Relaxed structures from a DFT study of these cases:
- a 2-atom Sn cluster on a free monolayer of MoS2, with one top S in 16 missing
- a single Sn adatom on a free monolayer of MoS2, with one top S in 16 missing
- a 3-atom Sn cluster on a free monolayer of MoS2, with one top S in 16 missing
- a 4-atom Sn cluster on a free monolayer of MoS2, with one top S in 16 missing
- a 5-atom Sn cluster on a free monolayer of MoS2, with one top S in 16 missing
- a 6-atom Sn cluster on a free monolayer of MoS2, with one top S in 16 missing

They can include metastable forms and reference structures, such as a clean host or a free molecule. Learned potentials proposed many of the starting structures, and made any amorphous part.

A slab (Mo16S31Sn4), relaxed in PBEsol with the first atom held:
51
Lattice="12.6927 0 0 -6.3464 10.9922 0 0 0 21.7" pbc="T T F"
S 1.587 0.916 2.052
S 4.782 0.909 2.027
S 7.947 0.897 2.044
S 11.114 0.911 2.048
S 3.188 3.648 2.044
S 9.53 3.645 2.05
S -1.553 6.37 2.022
S 1.606 6.382 2.045
S 4.763 6.386 2.049
S -3.137 9.124 2.006
S 0.022 9.129 2.023
S 3.17 9.122 2.045
S 0.012 3.634 2.051
S 6.364 3.646 2.053
S 7.941 6.383 2.06
S 6.331 9.131 2.11
Mo -4.707 10.04 3.549
Mo -0.009 1.816 3.61
Mo 3.206 1.82 3.587
Mo 6.36 1.809 3.593
Mo 9.529 1.817 3.596
Mo 7.949 4.544 3.608
Mo -1.57 4.558 3.595
Mo 1.598 4.553 3.596
Mo 4.771 4.556 3.597
Mo -3.119 7.301 3.562
Mo 0.013 7.298 3.582
Mo 3.178 7.297 3.604
Mo 6.334 7.28 3.609
Mo 1.586 10.047 3.584
Mo -1.559 10.058 3.562
Mo 4.716 10.08 3.594
S 1.618 0.86 5.103
S 4.778 0.881 5.128
S 7.942 0.886 5.135
S 0.012 3.647 5.149
S 3.188 3.644 5.144
S 6.356 3.634 5.145
S 9.541 3.639 5.149
S -1.563 6.391 5.134
S 1.59 6.385 5.142
S 7.976 6.412 5.122
S -3.158 9.124 5.08
S 0 9.134 5.128
S 3.157 9.134 5.15
S 11.101 0.905 5.159
S 4.761 6.381 5.159
Sn 6.287 9.17 5.647
Sn 1.168 0.045 7.561
Sn 7.513 7.362 7.57
Sn -2.822 9.157 7.679

A slab (Mo16S31Sn4), relaxed in rev-vdW-DF2 with the first atom held:
51
Lattice="12.6927 0 0 -6.3464 10.9922 0 0 0 21.7" pbc="T T F"
S 1.587 0.916 2.052
S 4.782 0.913 2.029
S 7.946 0.903 2.045
S 11.115 0.913 2.049
S 3.187 3.654 2.045
S 9.53 3.652 2.049
S -1.556 6.378 2.025
S 1.606 6.388 2.047
S -3.139 9.131 2.01
S 0.021 9.136 2.026
S 3.175 9.13 2.048
S 0.013 3.641 2.051
S 6.362 3.653 2.053
S 4.763 6.395 2.053
S 7.94 6.394 2.061
S 6.335 9.139 2.11
Mo -0.01 1.822 3.627
Mo 3.206 1.825 3.605
Mo 6.36 1.815 3.613
Mo 9.529 1.824 3.614
Mo -1.57 4.564 3.615
Mo 1.598 4.559 3.617
Mo 4.77 4.562 3.618
Mo 7.948 4.551 3.625
Mo -3.122 7.309 3.586
Mo 0.013 7.304 3.604
Mo 3.179 7.305 3.626
Mo 6.333 7.293 3.634
Mo -4.71 10.042 3.576
Mo -1.559 10.064 3.586
Mo 1.589 10.055 3.604
Mo 4.724 10.083 3.619
S 1.616 0.87 5.141
S -3.158 9.13 5.127
S 4.777 0.89 5.168
S 7.943 0.894 5.175
S 11.101 0.913 5.197
S 3.187 3.647 5.185
S 6.357 3.642 5.186
S 9.539 3.646 5.188
S 0.012 3.651 5.188
S -1.563 6.395 5.174
S 1.589 6.391 5.183
S 4.759 6.387 5.199
S 7.973 6.415 5.162
S 0.004 9.141 5.167
S 3.159 9.141 5.192
Sn 6.292 9.177 5.715
Sn 1.176 0.107 7.656
Sn 7.519 7.331 7.667
Sn -2.796 9.169 7.775

A slab (Mo16S31Sn4, net moment 2 μB), relaxed in PBEsol with the first atom held:
51
Lattice="12.6927 0 0 -6.3464 10.9922 0 0 0 21.7" pbc="T T F"
S 1.587 0.916 2.052
S 7.914 0.91 2.041
S 11.112 0.933 2.039
S 9.515 3.663 2.048
S -0.016 9.139 2.048
S 3.147 9.122 2.039
S 4.751 0.904 2.06
S -0.002 3.658 2.054
S 3.163 3.652 2.058
S 6.338 3.652 2.06
S -1.592 6.398 2.061
S 1.576 6.391 2.054
S 4.746 6.386 2.051
S 7.94 6.392 2.054
S -3.167 9.139 2.054
S 6.363 9.134 2.095
Mo 4.735 10.073 3.549
Mo 0.01 1.834 3.603
Mo 3.167 1.825 3.606
Mo 6.339 1.819 3.605
Mo 9.498 1.831 3.586
Mo -1.59 4.565 3.606
Mo 1.578 4.569 3.61
Mo 4.749 4.564 3.605
Mo 7.932 4.565 3.604
Mo -3.176 7.313 3.612
Mo -0.003 7.313 3.605
Mo 3.162 7.293 3.603
Mo 6.345 7.275 3.597
Mo -4.729 10.079 3.597
Mo -1.589 10.059 3.604
Mo 1.563 10.07 3.586
S 4.754 0.902 5.15
S 7.929 0.901 5.143
S 11.089 0.873 5.095
S 9.515 3.646 5.15
S 6.34 3.651 5.15
S -0.001 9.148 5.15
S 3.188 9.17 5.095
S 1.582 0.907 5.161
S -0.007 3.653 5.157
S 3.165 3.653 5.157
S -1.587 6.396 5.154
S 1.578 6.398 5.157
S 4.75 6.395 5.161
S 7.932 6.398 5.16
S -3.176 9.143 5.16
Sn 6.324 9.157 5.642
Sn 10.962 0.949 7.71
Sn 3.057 9.242 7.709
Sn 5.951 9.371 8.375

A slab (Mo16S31Sn4, net moment 2 μB), relaxed in rev-vdW-DF2 with the first atom held:
51
Lattice="12.6927 0 0 -6.3464 10.9922 0 0 0 21.7" pbc="T T F"
S 1.587 0.916 2.052
S 7.918 0.913 2.042
S 11.115 0.932 2.043
S 9.518 3.664 2.049
S -0.012 9.144 2.049
S 3.154 9.126 2.043
S 4.758 0.904 2.059
S -0.002 3.656 2.054
S 3.167 3.654 2.053
S 6.346 3.653 2.058
S -1.591 6.402 2.063
S 1.583 6.4 2.054
S 4.748 6.397 2.051
S 7.945 6.397 2.055
S -3.164 9.139 2.055
S 6.36 9.14 2.097
Mo 0.014 1.833 3.626
Mo 3.171 1.827 3.62
Mo 6.342 1.823 3.625
Mo 9.501 1.832 3.607
Mo -1.586 4.567 3.626
Mo 1.582 4.571 3.623
Mo 4.753 4.567 3.618
Mo 7.935 4.568 3.624
Mo -3.173 7.316 3.637
Mo 0.001 7.316 3.625
Mo 3.168 7.298 3.627
Mo 6.35 7.284 3.617
Mo -4.73 10.077 3.617
Mo -1.586 10.062 3.625
Mo 1.566 10.074 3.607
Mo 4.741 10.075 3.579
S 11.092 0.881 5.142
S 3.187 9.173 5.143
S 1.59 0.91 5.2
S 4.754 0.907 5.189
S 7.93 0.905 5.184
S 0.001 3.658 5.195
S 3.17 3.656 5.191
S 6.34 3.657 5.188
S 9.517 3.65 5.189
S -1.581 6.397 5.195
S 1.58 6.396 5.195
S 4.757 6.393 5.199
S 7.933 6.4 5.202
S -3.173 9.147 5.202
S 0.001 9.15 5.189
Sn 6.332 9.156 5.702
Sn 10.96 0.99 7.801
Sn 3.025 9.232 7.801
Sn 5.972 9.364 8.464

A slab (Mo16S31Sn5), relaxed in r2SCAN+rVV10 with the first atom held:
52
Lattice="12.6927 0 0 -6.3464 10.9922 0 0 0 21.7" pbc="T T F"
S 1.587 0.916 2.052
S 4.779 0.876 2.08
S 7.943 0.879 2.097
S 11.103 0.906 2.082
S -0.005 3.649 2.071
S 3.174 3.64 2.071
S 6.357 3.624 2.09
S 9.526 3.622 2.097
S 7.968 6.35 2.078
S -1.588 6.372 2.096
S 1.575 6.375 2.084
S 4.734 6.364 2.068
S -3.148 9.095 2.084
S -0.001 9.118 2.091
S 3.142 9.1 2.071
S 6.336 9.112 2.123
Mo 0.004 1.828 3.622
Mo 3.193 1.81 3.62
Mo 6.355 1.793 3.646
Mo 1.585 4.544 3.638
Mo 4.757 4.541 3.636
Mo 6.357 7.225 3.61
Mo 3.161 7.279 3.642
Mo -1.574 10.042 3.646
Mo 1.582 10.032 3.646
Mo 4.708 10.049 3.612
Mo -4.729 10.065 3.592
Mo 9.522 1.802 3.66
Mo -1.581 4.544 3.652
Mo 7.946 4.534 3.65
Mo -3.169 7.268 3.657
Mo -0.002 7.287 3.652
S 1.59 0.879 5.129
S 4.763 0.887 5.192
S 7.934 0.873 5.206
S 11.136 0.859 5.186
S 0.007 3.632 5.198
S 3.176 3.628 5.19
S 6.345 3.627 5.197
S 9.527 3.628 5.216
S -1.582 6.372 5.212
S 1.586 6.369 5.202
S 4.758 6.373 5.196
S 7.928 6.366 5.214
S 0 9.12 5.208
S 3.171 9.111 5.2
S -3.21 9.15 5.181
Sn 6.325 9.086 5.577
Sn 1.775 1.129 7.725
Sn 11.479 1.038 7.914
Sn -3.15 9.514 7.897
Sn 6.611 9.497 8.307

A slab (Mo16S31Sn5), relaxed in r2SCAN+rVV10 with the first atom held:
52
Lattice="12.6927 0 0 -6.3464 10.9922 0 0 0 21.7" pbc="T T F"
S 1.587 0.916 2.052
S 4.805 0.877 2.091
S 7.965 0.882 2.114
S 11.115 0.887 2.103
S 6.383 3.64 2.106
S 9.548 3.636 2.11
S 0.018 3.664 2.088
S 3.199 3.664 2.093
S -1.552 6.381 2.107
S 1.621 6.393 2.119
S 4.774 6.388 2.119
S 7.979 6.37 2.107
S -3.124 9.09 2.084
S 0.049 9.116 2.102
S 3.204 9.119 2.133
S 6.356 9.121 2.166
Mo 0.003 1.833 3.631
Mo 3.186 1.81 3.605
Mo -1.543 10.021 3.641
Mo -4.704 10.07 3.605
Mo 6.383 1.812 3.661
Mo 9.546 1.809 3.666
Mo 7.968 4.547 3.667
Mo -1.557 4.556 3.665
Mo 1.601 4.56 3.664
Mo 4.797 4.551 3.661
Mo -3.136 7.274 3.668
Mo 0.03 7.295 3.672
Mo 3.198 7.293 3.692
Mo 6.39 7.26 3.664
Mo 1.611 10.043 3.672
Mo 4.769 10.069 3.691
S 1.586 0.89 5.126
S 4.756 0.879 5.158
S 7.96 0.89 5.221
S 11.142 0.91 5.229
S 0.021 3.637 5.211
S 3.203 3.603 5.183
S 6.376 3.634 5.221
S 9.553 3.638 5.224
S -1.553 6.377 5.229
S 1.608 6.377 5.234
S 4.8 6.382 5.236
S 7.97 6.379 5.237
S -3.163 9.136 5.178
S 0.026 9.127 5.222
S 3.199 9.133 5.245
Sn 6.423 9.131 5.732
Sn 4.487 0.651 7.745
Sn 1.411 1.228 7.734
Sn 3.406 3.423 7.839
Sn -4.085 9.355 7.861

A slab (Mo16S31Sn5), relaxed in r2SCAN+rVV10 with the first atom held:
52
Lattice="12.6927 0 0 -6.3464 10.9922 0 0 0 21.7" pbc="T T F"
S 1.587 0.916 2.052
S 4.805 0.878 2.09
S 7.966 0.883 2.113
S 11.117 0.888 2.103
S 6.384 3.641 2.105
S 9.549 3.636 2.11
S 0.019 3.664 2.088
S 3.2 3.664 2.093
S -1.552 6.381 2.107
S 1.621 6.392 2.118
S 4.775 6.388 2.118
S 7.979 6.371 2.107
S -3.125 9.091 2.084
S 0.05 9.116 2.1
S 3.204 9.119 2.131
S 6.358 9.122 2.165
Mo 0.004 1.834 3.632
Mo 3.187 1.81 3.605
Mo -1.542 10.022 3.639
Mo -4.705 10.071 3.606
Mo 6.383 1.812 3.659
Mo 9.546 1.809 3.666
Mo 7.968 4.548 3.667
Mo -1.556 4.557 3.664
Mo 1.601 4.561 3.664
Mo 4.798 4.552 3.66
Mo -3.136 7.274 3.668
Mo 0.031 7.295 3.671
Mo 3.198 7.294 3.691
Mo 6.39 7.261 3.663
Mo 1.612 10.043 3.67
Mo 4.771 10.068 3.689
S 1.586 0.889 5.127
S 4.757 0.878 5.155
S 7.961 0.89 5.22
S 11.143 0.909 5.228
S 0.022 3.637 5.211
S 3.204 3.603 5.183
S 6.377 3.635 5.22
S 9.553 3.638 5.224
S -1.552 6.378 5.228
S 1.608 6.378 5.234
S 4.801 6.383 5.235
S 7.97 6.38 5.237
S -3.163 9.137 5.176
S 0.027 9.127 5.221
S 3.2 9.133 5.244
Sn 6.421 9.13 5.738
Sn 4.503 0.66 7.743
Sn 1.425 1.234 7.74
Sn 3.426 3.431 7.832
Sn -4.065 9.36 7.86

A slab (Mo16S31Sn5), relaxed in r2SCAN+rVV10 with the first atom held:
52
Lattice="12.6927 0 0 -6.3464 10.9922 0 0 0 21.7" pbc="T T F"
S 1.587 0.916 2.052
S 4.76 0.898 2.05
S 7.935 0.906 2.038
S 11.126 0.932 2.033
S 0.006 3.646 2.045
S 3.172 3.637 2.035
S 6.354 3.644 2.037
S 9.534 3.654 2.037
S -1.583 6.399 2.046
S 1.573 6.386 2.032
S 4.76 6.381 2.019
S 7.973 6.394 2.033
S -0.008 9.145 2.036
S 3.163 9.148 2.019
S -3.156 9.133 2.053
S 6.365 9.152 2.111
Mo 0.008 1.83 3.613
Mo 3.177 1.822 3.604
Mo 6.351 1.817 3.597
Mo 9.526 1.825 3.59
Mo 4.757 4.547 3.586
Mo -1.575 4.568 3.602
Mo 1.592 4.552 3.599
Mo 7.946 4.562 3.59
Mo -3.155 7.31 3.614
Mo -0.005 7.32 3.599
Mo 3.171 7.31 3.555
Mo 6.364 7.269 3.579
Mo -4.713 10.085 3.611
Mo -1.578 10.058 3.605
Mo 1.573 10.062 3.587
Mo 4.734 10.093 3.58
S 7.941 0.902 5.145
S 6.354 3.65 5.145
S 1.611 6.408 5.116
S 4.769 6.409 5.101
S 3.192 9.142 5.102
S 1.592 0.91 5.176
S 4.768 0.902 5.155
S 11.107 0.907 5.156
S 3.18 3.647 5.157
S 0.005 3.656 5.162
S 9.527 3.65 5.152
S -1.575 6.393 5.162
S 7.942 6.39 5.156
S -3.16 9.14 5.178
S 0.006 9.147 5.158
Sn 6.358 9.146 5.609
Sn 4.573 6.291 7.725
Sn 2.991 9.03 7.726
Sn 1.608 6.405 7.763
Sn 5.867 8.863 8.389

A slab (Mo16S31Sn5), relaxed in PBEsol with the first atom held:
52
Lattice="12.6927 0 0 -6.3464 10.9922 0 0 0 21.7" pbc="T T F"
S 1.587 0.916 2.052
S 4.811 0.879 2.096
S 7.966 0.886 2.123
S 11.113 0.888 2.11
S 6.386 3.644 2.117
S 9.547 3.641 2.121
S 0.019 3.668 2.093
S 3.202 3.672 2.098
S -1.55 6.382 2.115
S 1.624 6.396 2.126
S 4.778 6.391 2.131
S 7.978 6.372 2.121
S -3.121 9.088 2.09
S 0.053 9.117 2.108
S 3.206 9.121 2.142
S 6.355 9.121 2.176
Mo 0.005 1.836 3.626
Mo 3.187 1.813 3.595
Mo -1.54 10.022 3.638
Mo -4.699 10.073 3.598
Mo 6.383 1.814 3.663
Mo 9.548 1.814 3.667
Mo -1.554 4.558 3.665
Mo 1.602 4.562 3.663
Mo 4.798 4.553 3.663
Mo 7.969 4.55 3.674
Mo -3.132 7.275 3.671
Mo 0.032 7.296 3.672
Mo 3.199 7.295 3.694
Mo 6.391 7.262 3.669
Mo 1.613 10.046 3.671
Mo 4.769 10.074 3.69
S 1.59 0.89 5.106
S 4.751 0.881 5.143
S 7.963 0.892 5.213
S 11.149 0.916 5.219
S 0.026 3.634 5.202
S 3.202 3.598 5.169
S 6.374 3.635 5.217
S 9.557 3.64 5.218
S -1.548 6.377 5.221
S 1.608 6.379 5.226
S 4.8 6.383 5.231
S 7.974 6.384 5.234
S -3.161 9.14 5.166
S 0.028 9.13 5.213
S 3.199 9.135 5.238
Sn 6.426 9.146 5.724
Sn 4.449 0.624 7.717
Sn 1.398 1.243 7.7
Sn 3.428 3.408 7.804
Sn -4.107 9.366 7.839

A slab (Mo16S31Sn5), relaxed in rev-vdW-DF2 with the first atom held:
52
Lattice="12.6927 0 0 -6.3464 10.9922 0 0 0 21.7" pbc="T T F"
S 1.587 0.916 2.052
S 4.805 0.886 2.087
S 7.962 0.891 2.11
S 11.116 0.893 2.101
S 6.382 3.646 2.101
S 9.547 3.644 2.106
S 0.018 3.668 2.084
S 3.198 3.67 2.088
S -1.553 6.388 2.103
S 1.621 6.4 2.113
S 4.775 6.397 2.116
S 7.975 6.38 2.105
S -3.13 9.099 2.082
S 0.047 9.123 2.096
S 3.203 9.127 2.129
S 6.355 9.129 2.162
Mo 0.005 1.838 3.642
Mo 3.185 1.815 3.614
Mo -1.545 10.028 3.647
Mo -4.71 10.074 3.62
Mo 6.381 1.82 3.67
Mo 9.545 1.817 3.673
Mo -1.557 4.563 3.672
Mo 1.599 4.567 3.67
Mo 4.796 4.558 3.666
Mo 7.966 4.555 3.675
Mo -3.137 7.281 3.675
Mo 0.029 7.301 3.678
Mo 3.196 7.301 3.7
Mo 6.388 7.272 3.673
Mo 1.609 10.051 3.677
Mo 4.77 10.075 3.698
S 1.587 0.893 5.151
S 4.755 0.886 5.174
S 7.961 0.897 5.24
S 11.141 0.917 5.248
S 0.022 3.643 5.23
S 3.201 3.611 5.197
S 6.373 3.644 5.24
S 9.552 3.645 5.242
S -1.553 6.384 5.248
S -3.162 9.141 5.196
S 0.025 9.134 5.24
S 1.606 6.384 5.253
S 4.798 6.389 5.255
S 7.97 6.388 5.257
S 3.195 9.14 5.264
Sn 6.408 9.14 5.777
Sn 4.513 0.656 7.798
Sn 1.403 1.264 7.802
Sn 3.451 3.476 7.878
Sn -4.068 9.35 7.919

A slab (Mo16S31Sn5), relaxed in PBEsol with the first atom held:
52
Lattice="12.6927 0 0 -6.3464 10.9922 0 0 0 21.7" pbc="T T F"
S 1.587 0.916 2.052
S 4.757 0.902 2.046
S 7.932 0.911 2.031
S 11.123 0.936 2.027
S 0.004 3.648 2.038
S 3.168 3.639 2.03
S 6.352 3.646 2.032
S 9.532 3.659 2.031
S -1.588 6.404 2.038
S 1.568 6.389 2.021
S 4.761 6.383 2.011
S 7.97 6.398 2.027
S -0.013 9.149 2.03
S 3.16 9.157 2.011
S -3.161 9.14 2.051
S 6.363 9.158 2.103
Mo 3.168 7.312 3.536
Mo 0.007 1.834 3.602
Mo 3.175 1.826 3.594
Mo 6.349 1.821 3.585
Mo 9.524 1.829 3.575
Mo -1.575 4.574 3.586
Mo 1.589 4.558 3.584
Mo 4.754 4.552 3.572
Mo 7.944 4.566 3.575
Mo -3.157 7.313 3.601
Mo -0.007 7.322 3.584
Mo 6.362 7.272 3.564
Mo -4.717 10.087 3.602
Mo -1.579 10.061 3.594
Mo 1.57 10.066 3.572
Mo 4.729 10.099 3.564
S 4.765 0.906 5.135
S 7.939 0.905 5.123
S 11.103 0.912 5.134
S 0.003 3.662 5.14
S 3.177 3.655 5.137
S 6.351 3.656 5.123
S 9.525 3.655 5.129
S -1.576 6.396 5.14
S 1.611 6.413 5.088
S 4.763 6.415 5.075
S 7.939 6.392 5.133
S 0.006 9.149 5.136
S 3.188 9.142 5.075
S 1.588 0.915 5.157
S -3.162 9.143 5.157
Sn 6.342 9.146 5.595
Sn 4.55 6.295 7.687
Sn 1.595 6.403 7.721
Sn 2.978 9.017 7.688
Sn 5.841 8.856 8.37

A slab (Mo16S31Sn5), relaxed in rev-vdW-DF2 with the first atom held:
52
Lattice="12.6927 0 0 -6.3464 10.9922 0 0 0 21.7" pbc="T T F"
S 1.587 0.916 2.052
S 4.759 0.902 2.049
S 7.933 0.909 2.037
S 11.122 0.932 2.031
S 0.003 3.649 2.042
S 3.17 3.642 2.034
S 6.352 3.648 2.037
S 9.531 3.658 2.037
S -1.587 6.403 2.041
S 1.571 6.39 2.026
S 4.759 6.386 2.018
S 7.966 6.399 2.032
S -0.01 9.149 2.034
S 3.161 9.154 2.018
S -3.161 9.139 2.052
S 6.36 9.156 2.107
Mo 0.007 1.832 3.623
Mo 3.175 1.825 3.615
Mo 6.349 1.82 3.609
Mo 9.524 1.827 3.599
Mo -1.576 4.573 3.611
Mo 1.589 4.557 3.606
Mo 4.754 4.554 3.598
Mo 7.942 4.567 3.6
Mo -3.158 7.314 3.623
Mo -0.008 7.321 3.606
Mo 3.169 7.312 3.567
Mo 6.361 7.275 3.592
Mo -4.718 10.086 3.621
Mo -1.58 10.062 3.614
Mo 1.572 10.066 3.598
Mo 4.731 10.097 3.591
S 1.606 6.41 5.131
S 4.763 6.415 5.127
S 3.188 9.142 5.126
S 1.589 0.914 5.199
S 4.764 0.905 5.177
S 7.939 0.906 5.168
S 11.104 0.913 5.178
S 0.003 3.659 5.182
S 3.176 3.652 5.178
S 6.352 3.654 5.168
S 9.524 3.654 5.172
S -1.577 6.397 5.183
S 7.94 6.393 5.178
S -3.161 9.143 5.198
S 0.003 9.15 5.177
Sn 6.351 9.152 5.645
Sn 4.558 6.264 7.793
Sn 1.555 6.382 7.806
Sn 2.952 9.043 7.792
Sn 5.873 8.878 8.461

A slab (Mo16S31Sn6), relaxed in r2SCAN+rVV10 with the first atom held:
53
Lattice="12.6927 0 0 -6.3464 10.9922 0 0 0 21.7" pbc="T T F"
S 1.587 0.916 2.052
S 7.921 0.892 2.037
S 11.102 0.91 2.008
S 0.017 3.646 2.025
S 3.189 3.653 2.049
S 9.509 3.652 2.038
S 1.602 6.403 2.047
S -3.156 9.118 2.039
S 0.001 9.136 2.043
S 3.158 9.116 2.043
S 4.759 0.903 2.053
S 6.344 3.656 2.058
S -1.584 6.403 2.05
S 4.76 6.399 2.078
S 7.929 6.401 2.069
S 6.351 9.126 2.124
Mo -0.021 1.818 3.593
Mo 3.181 1.83 3.61
Mo 6.351 1.816 3.605
Mo 9.518 1.805 3.578
Mo -1.574 4.555 3.575
Mo 1.603 4.569 3.592
Mo 4.759 4.562 3.622
Mo 7.93 4.569 3.612
Mo -3.175 7.306 3.616
Mo 0.015 7.309 3.608
Mo 3.17 7.308 3.627
Mo -4.714 10.065 3.585
Mo -1.58 10.051 3.599
Mo 1.582 10.052 3.596
Mo 4.723 10.088 3.576
Mo 6.352 7.281 3.657
S 1.568 0.889 5.149
S 7.937 0.892 5.149
S 11.09 0.89 5.137
S 9.543 3.633 5.124
S 0.012 3.65 5.115
S -1.583 6.368 5.135
S 4.765 0.894 5.158
S 6.351 3.642 5.171
S 3.171 3.653 5.174
S 1.589 6.39 5.169
S 4.747 6.386 5.195
S 7.946 6.387 5.2
S -3.172 9.141 5.165
S 0.003 9.142 5.161
S 3.176 9.153 5.166
Sn 6.318 9.178 5.676
Sn -5.203 10.948 7.656
Sn 9.758 3.533 7.84
Sn 0.177 4.008 7.812
Sn -1.686 6.261 7.791
Sn -0.936 1.625 8.87

A slab (Mo16S31Sn6), relaxed in r2SCAN+rVV10 with the first atom held:
53
Lattice="12.6927 0 0 -6.3464 10.9922 0 0 0 21.7" pbc="T T F"
S 1.587 0.916 2.052
S 11.084 0.899 2.036
S 0.01 3.669 2.015
S 9.485 3.658 2.042
S 1.586 6.412 2.046
S 4.741 0.908 2.075
S 7.899 0.892 2.053
S 3.177 3.657 2.064
S 6.322 3.658 2.074
S -1.598 6.422 2.053
S 4.746 6.4 2.083
S 7.925 6.413 2.072
S -3.171 9.13 2.062
S 3.148 9.122 2.061
S 6.337 9.137 2.132
S -0.012 9.152 2.062
Mo -0.014 1.832 3.573
Mo 3.162 1.836 3.634
Mo 6.334 1.819 3.625
Mo 9.487 1.814 3.593
Mo -1.59 4.571 3.568
Mo 1.589 4.582 3.601
Mo 4.745 4.57 3.638
Mo 7.915 4.581 3.618
Mo -3.181 7.314 3.637
Mo 0.007 7.316 3.613
Mo 3.157 7.307 3.635
Mo 6.343 7.294 3.645
Mo -4.738 10.075 3.606
Mo -1.595 10.058 3.624
Mo 1.573 10.058 3.621
Mo 4.719 10.071 3.612
S 11.092 0.898 5.123
S -0.016 3.652 5.098
S 9.527 3.658 5.12
S 1.529 0.902 5.157
S 4.746 0.902 5.18
S 7.924 0.903 5.171
S 3.15 3.665 5.191
S 6.34 3.655 5.182
S -1.58 6.369 5.153
S 1.572 6.397 5.18
S 4.742 6.41 5.204
S 7.929 6.408 5.204
S -3.191 9.147 5.188
S -0.008 9.142 5.182
S 3.165 9.141 5.184
Sn 6.357 9.169 5.763
Sn 10.794 0.923 7.721
Sn 0.087 3.547 7.687
Sn 1.01 0.5 7.785
Sn 9.476 3.756 7.754
Sn -1.363 6.154 7.789

A slab (Mo16S31Sn6), relaxed in r2SCAN+rVV10 with the first atom held:
53
Lattice="12.6927 0 0 -6.3464 10.9922 0 0 0 21.7" pbc="T T F"
S 1.587 0.916 2.052
S 11.081 0.905 2.031
S 0.005 3.675 2.006
S 9.482 3.666 2.035
S -1.603 6.434 2.05
S 1.585 6.425 2.042
S 4.743 0.91 2.072
S 7.898 0.903 2.051
S 3.18 3.662 2.051
S 6.325 3.667 2.066
S 4.741 6.415 2.075
S 7.927 6.42 2.067
S -3.178 9.139 2.07
S 3.146 9.136 2.055
S 6.341 9.149 2.122
S -0.016 9.16 2.061
Mo -0.017 1.838 3.562
Mo 3.162 1.845 3.621
Mo 6.331 1.831 3.62
Mo 9.488 1.824 3.587
Mo -1.595 4.58 3.56
Mo 1.588 4.591 3.585
Mo 4.742 4.581 3.624
Mo 7.913 4.588 3.613
Mo -3.187 7.32 3.638
Mo 0.002 7.325 3.61
Mo 3.152 7.321 3.627
Mo 6.339 7.306 3.631
Mo -4.749 10.081 3.616
Mo -1.598 10.066 3.624
Mo 1.569 10.069 3.615
Mo 4.722 10.072 3.604
S 1.53 0.917 5.149
S 11.098 0.902 5.115
S -0.015 3.66 5.075
S 9.525 3.664 5.115
S -1.581 6.374 5.145
S 4.743 0.914 5.174
S 7.925 0.914 5.164
S 3.15 3.674 5.174
S 6.335 3.667 5.175
S 1.571 6.4 5.169
S 4.743 6.422 5.189
S 7.917 6.418 5.197
S -0.009 9.149 5.177
S -3.194 9.155 5.19
S 3.167 9.155 5.178
Sn 6.34 9.162 5.79
Sn 10.907 0.917 7.723
Sn 0.077 3.649 7.657
Sn 9.47 3.723 7.745
Sn 1.178 0.821 7.801
Sn -1.445 6.183 7.788

A slab (Mo16S31Sn6), relaxed in r2SCAN+rVV10 with the first atom held:
53
Lattice="12.6927 0 0 -6.3464 10.9922 0 0 0 21.7" pbc="T T F"
S 1.587 0.916 2.052
S -0.01 3.645 2.036
S 3.168 3.635 2.026
S -1.579 6.402 2.046
S 1.569 6.405 2.022
S 4.766 6.411 1.998
S 7.991 6.401 2.026
S 3.161 9.168 2.045
S 4.774 0.895 2.063
S 7.938 0.904 2.075
S 11.12 0.925 2.057
S 6.371 3.641 2.055
S 9.537 3.648 2.054
S -3.151 9.143 2.062
S 0.002 9.162 2.059
S 6.362 9.172 2.091
Mo 0.011 1.835 3.618
Mo 3.18 1.814 3.603
Mo 6.348 1.813 3.628
Mo 9.529 1.827 3.618
Mo -1.572 4.574 3.609
Mo 1.571 4.562 3.576
Mo 4.756 4.578 3.556
Mo 7.962 4.581 3.598
Mo -3.149 7.314 3.615
Mo -0.006 7.324 3.602
Mo 3.175 7.322 3.556
Mo 6.38 7.298 3.556
Mo -4.732 10.083 3.606
Mo -1.576 10.063 3.624
Mo 1.578 10.062 3.627
Mo 4.752 10.081 3.598
S 3.181 3.674 5.107
S 6.33 3.692 5.132
S 1.605 6.399 5.104
S 4.79 6.436 5.069
S 3.209 9.123 5.146
S 1.588 0.903 5.176
S 4.756 0.905 5.177
S 7.945 0.907 5.18
S 11.127 0.899 5.173
S 0.012 3.664 5.163
S 9.534 3.663 5.168
S -1.57 6.4 5.17
S 7.938 6.421 5.152
S -3.18 9.142 5.178
S 0.002 9.138 5.183
Sn 6.365 9.139 5.75
Sn 3.131 3.627 7.734
Sn 1.479 6.342 7.7
Sn 4.82 6.469 7.678
Sn 6.147 3.839 7.784
Sn 3.108 8.863 7.814

A slab (Mo16S31Sn6), relaxed in r2SCAN+rVV10 with the first atom held:
53
Lattice="12.6927 0 0 -6.3464 10.9922 0 0 0 21.7" pbc="T T F"
S 1.587 0.916 2.052
S 4.757 0.903 2.031
S 7.938 0.904 2.03
S 0.006 3.645 2.049
S 3.176 3.648 2.049
S 9.525 3.644 2.049
S 6.349 3.654 2.046
S -1.583 6.382 2.042
S 1.598 6.383 2.048
S -3.167 9.121 2.03
S 0.002 9.128 2.019
S 11.116 0.912 2.056
S 4.755 6.388 2.065
S 7.942 6.385 2.058
S 3.173 9.117 2.057
S 6.348 9.13 2.145
Mo 0.009 1.827 3.611
Mo 3.185 1.822 3.603
Mo 6.346 1.815 3.586
Mo 9.515 1.818 3.604
Mo -1.58 4.557 3.605
Mo 1.588 4.559 3.609
Mo 4.758 4.554 3.609
Mo 7.942 4.553 3.607
Mo -3.161 7.297 3.602
Mo 0.005 7.302 3.593
Mo 3.168 7.282 3.622
Mo 6.355 7.253 3.636
Mo -4.711 10.077 3.602
Mo -1.577 10.053 3.572
Mo 1.568 10.059 3.577
Mo 4.731 10.086 3.614
S 4.771 0.889 5.141
S 7.917 0.896 5.138
S -3.14 9.136 5.14
S -0.007 9.139 5.135
S 3.157 9.151 5.131
S 1.6 0.903 5.162
S 11.112 0.899 5.16
S 3.176 3.644 5.166
S 6.35 3.635 5.155
S 9.526 3.643 5.165
S 0.003 3.655 5.164
S -1.574 6.39 5.156
S 1.574 6.385 5.167
S 4.754 6.366 5.188
S 7.96 6.374 5.184
Sn 6.368 9.118 5.646
Sn 2.5 9.531 7.677
Sn -4.769 10.651 7.716
Sn 10.443 1 7.849
Sn 5.273 9.127 8.373
Sn -0.19 0.562 9.805
